[PBE] Ba3SrBi2 (space group Immm, No. 71), (100) surface, 5.3 Å thick layer: calculated bandgap energy = 0.2 eV
[PBE] Pd8PI (space group P-4, No. 81): lattice constant a = 5.303 Å, unit cell dimension c = 5.889 Å, density = 10.12 g/cm^3, mean nearest-neighbour distance = 2.409 Å, average bond length from P to its 8 closest atoms = 2.386 Å
[PBE] zincblende boron monophosphide: lattice constant a = 4.546 Å, density = 2.954 g/cm^3, mean nearest-neighbour distance = 1.969 Å, average bond length from B to its 4 closest atoms = 1.969 Å; vs expt.: a = 4.538 Å, density 2.9 g/cm³
[r2SCAN] ZrHf2TaNbN5 (space group Imm2, No. 44) (remark: doubtful: it includes the strain energy of another functional's geometry): E_form = -1.6 eV atom⁻¹
[LDA] TaVC2 (space group P4/mmm, No. 123) (remark: doubtful: it includes the strain energy of another functional's geometry): E_form = -0.5 eV atom⁻¹
[PBE] SbFeO3 (space group R3m, No. 160), Sb_Fe⁰ center, 30-atom supercell (remark: doubtful: the moment doesn't fit the electron count, so bands are partly filled on this k-mesh): total magnetic moment per cell = 4.247 μB, largest atomic spin magnetic moment = 3.713 μB
[SevenNet-l3i5 (machine-learned potential)] GaVC2 (space group P3m1, No. 156): E_form = 0.4 eV atom⁻¹
[LDA] NbSTe (space group R3m, No. 160), free-standing 2D crystal, 2 monolayers (remark: doubtful): work function = 5.4 eV
[LDA] NiSe (space group P4/nmm), sheet, 1 layer (remark: doubtful): calculated bandgap energy = 0.0 eV
[PBE] ZrSn2SeS5, free-standing 2D crystal: harmonic mean of the directional hole effective masses = 0.407 m₀
[PBE+D3] CuPt-ordered GaInAs2, Va_Ga⁰ center, 28-site supercell, all Δμ = 0 relative to the elemental phases (remark: doubtful: it includes the strain energy of another functional's geometry): defect formation energy = 2.0 eV
[PET-OMAD-S (machine-learned potential)] In2GaAl2As5 (space group R3m, No. 160), (11-20) surface, 8.4 Å thick layer: E_surf = 0.6 J m⁻²
[r2SCAN+rVV10] Hf2Se3Te (space group P2_1/m, No. 11), Va_Se⁰ center (site 1 of 3), 24-atom supercell (remark: doubtful: the moment doesn't fit the electron count, so bands are partly filled on this k-mesh): total magnetic moment per cell = 1.695 μB, largest atomic spin magnetic moment = 0.258 μB
[PET-OMat-S (machine-learned potential)] niobium diarsenide (NbAs2) (space group I4/mmm, No. 139): E_form = -0.4 eV atom⁻¹
[r2SCAN] spinel magnesium cobaltite, Va_O⁰ center, 28-site supercell, all Δμ = 0 relative to the elemental phases: defect formation energy = 4.5 eV
[PBEsol] Fe3Ni2 (space group R-3m, No. 166), (0001) surface, 12.1 Å thick layer: mean nearest-neighbour distance = 2.344 Å, film thickness measured between the outermost atomic centers = 11.01 Å, minimum atomic pair distance r_min = 2.295 Å